Computed values

Compound & Symmetry & Case & Theory & Remark & Result \\
\hline
ordered AlSb$_{0.75}$As$_{0.25}$ & #215 & arsenic-site chlorine, an ordered alloy, with the pure elements as reservoirs & HSE06 hybrid DFT & not checked against measurements & formation energy with the Fermi level at midgap 1.30 eV; equilibrium charge state for a mid-gap Fermi level 2 e; defect formation energy at the valence band maximum (q = +2) -0.12 eV; defect formation energy at the valence band maximum (q = 0) 1.57 eV \\
m-HfO$_{2}$ & - & hafnium-site vanadium, charge -2, spin 3/2, about C1 symmetry, nucleus: O with 2 Hf at 1.99 to 2.01 Å and 1 V at 2.09 Å, 2.09 Å from the atom with the most spin & HSE06 hybrid DFT & - & smallest-magnitude principal value of the ¹⁷O hyperfine tensor 0.79 MHz; intermediate-magnitude principal value of the ¹⁷O hyperfine tensor 1.45 MHz; oxygen-17 hyperfine interaction tensor eigenvalue farthest from zero 2.72 MHz; core spin-polarisation contribution to A$_{iso}$(¹⁷O) 0.12 MHz \\
amorphous indium gallium zinc oxide with an atomic ratio of In:Ga:Zn = 3:1:1 & - & metal atom (of those within 4 Å) whose 1s level changes most at an O vacancy (charge +2) & r2SCAN meta-GGA & such values missed their lab check; a learned potential made the glass; some sites include a lasting rearrangement of the glass & average magnitude of C_Q(⁶⁷Zn) over 8 such Zn sites 41.4 MHz; minimum magnitude of the ⁶⁷Zn quadrupolar coupling constant C_Q over 8 sites where that atom is Zn 21.9 MHz; max abs(C_Q) of ⁶⁷Zn over 8 sites where the atom is Zn 51.6 MHz; standard deviation (1σ) of the magnitude of the ⁶⁷Zn quadrupolar coupling constant C_Q over 8 Zn sites 10.5 MHz; mean absolute value of C_Q(Zn-67) over the 3 sites bonded to 3 O 47.6 MHz; mean absolute value of C_Q(Zn-67) over the 5 sites bonded to 4 O 37.7 MHz \\
initially bare GaAs(110), after adsorbing 17.7 O per nm² & - & removal of one surface atom as AsO(g), 1.35 nm² cell & RPBE//r2SCAN+rVV10 & not checked against measurements; a rebuilt layer, which a real surface needn't reach; an upper bound & E$_{rem}$, lowest value among the sites found, any ligands sourced from the surface 2.55 eV \\
wurtzite GaN & - & cadmium–zinc complex (Cd$_{Ga}$–Zn$_{Ga}$), net spin 1 μB at charge -1 and 0 μB at charge -2, in a metastable form at charge -2 & HISS & the pair isn't bound at some charges; such values missed their lab check & FWHM at 0 K of the luminescence from electron capture by a centre of charge -1 0.42 eV; full width at half maximum of the emission band at 0 K for hole capture at charge -2 0.36 eV \\
β-Si$_{3}$N$_{4}$(0001) slab with 6.0 NH$_{2}$ and 6.0 NH surface sites per nm² & - & reaction N-SiH2(NH2)* + NH3 → N-SiH(NH2)2* + H2 (co-reactant's ligand exchange; following N-H* + SiH2(NEt2)2 → N-SiH2(NEt2)* + HNEt2 and then N-SiH2(NEt2)* + NH3 → N-SiH2(NH2)* + HNEt2; the grafted Si is bonded to one NH of the surface), 1.50 nm² cell & HSE06-D3(BJ)//r2SCAN+rVV10 with a ωB97M-V cluster correction & r2SCAN+rVV10 missed its lab check on barriers & E(TS) − E(adsorbed reactants) 1.55 eV; ΔE‡ relative to separated reactants 1.15 eV; reverse activation energy relative to the adsorbed products 1.70 eV \\
perovskite-phase BaZrO$_{3}$ with Ta occupying 1 of the Zr sites and N occupying 1 of the O sites in 8 formula units & - & lowest arrangement found, stress-free, space group P4 & DFT (PBEsol) & not checked against measurements & lowest zone-center optical phonon frequency of the 40-atom cell without LO-TO splitting 43 cm^-1; ω$_{max}$(Γ) (optical modes, 40-atom cell, no LO-TO splitting) 865 cm^-1 \\
amorphous indium gallium zinc oxide with an atomic ratio of In:Ga:Zn = 3:2:1 & - & Ga atom (bonded to 4 O; 3.23 Å from the defect) at interstitial H (charge -1; as H on metal; nearest metals Ga at 1.6 Å, Zn at 1.8 Å, Ga at 2.9 Å, Ga at 3.2 Å and In at 3.4 Å) & LAK on r2SCAN geometries & such values missed their lab check; a learned potential made the glass; usually not the lowest form at this charge & ⁷¹Ga quadrupolar coupling constant C_Q -21.3 MHz \\
Al$_{2}$Pt & #225 & Si in solid solution, rich limits set by the pure elements or spontaneous vacancies, ignoring other compounds & RPBE on r2SCAN geometries & the same calculation in r2SCAN missed its lab check & equilibrium activation energy for diffusion by the Al vacancy mechanism, relative to its most stable site (Pt-rich limit) 2.02 eV; equilibrium E$_{a}$ for Al-vacancy-assisted diffusion from the ground-state site, Al-rich 4.46 eV \\
N transport along the Σ9 (221) symmetric [1$\bar{1}$0]-tilt grain boundary in face-centered cubic Ir & - & - & DFT (PBEsol) & the same calculation in r2SCAN missed its lab check & energy change on segregation from the lowest-energy site in bulk Ir (negative if energetically favourable) -1.39 eV \\
pseudomorphic Al$_{0.25}$Ga$_{0.75}$N/GaN(0001) & - & Ga atom (bonded to 4 N at 1.93 to 1.95 Å; 2.4 Å from the defect's centre; 6.1 Å into the GaN from the interface at the Ga face (0001) of GaN) at interstitial H (charge +1; 5.4 Å into the GaN from the interface at the N face (000-1) of GaN) in a stack & PBEsol ΔSCF on HSE06 geometries & atoms' shifts narrowly missed their lab check; one small model of the interface; the alloy is an ordered stand-in & XPS binding-energy shift of Ga 2p from the same atom's defect-free value 0.36 eV; final-state (screening) contribution to the Ga 2p binding energy shift relative to the same atom in the defect-free structure 0.01 eV \\
the gas-phase dissociative electron attachment e⁻ + Y(OH)(OEt)2 → Y(OEt)2 + OH⁻ & - & - & CCSD(T)//ωB97X-D3(BJ) & not checked against measurements & 0 K thermochemical threshold energy 3.52 eV \\